[RPBE] GaN (gallium nitride) [#186], ordered alloy with Ge on 1 of 8 Ga sites, wurtzite structure, neutral Ga7GeN8 cell of symmetry P3m1, in tension along [0001], other stresses relaxed: true tensile stress (at 13.8% tensile strain) = 20.6 GPa, true tensile stress (at 15% tensile strain) = 19.8 GPa
[RPBE] Cu [Fm-3m], ordered alloy with Ge on 1 of 16 Cu sites, neutral Cu15Ge cell of symmetry Im-3m, in tension along [110], other stresses relaxed: true tensile stress (at 1% tensile strain) = 1.08 GPa, true tensile stress (at 2.5% tensile strain) = 2.34 GPa, true tensile stress (at 5% tensile strain) = 3.67 GPa, true tensile stress (at 6.2% tensile strain) = 3.93 GPa, true tensile stress (at 7.5% tensile strain) = 4.09 GPa, true tensile stress (at 8.1% tensile strain) = 4.04 GPa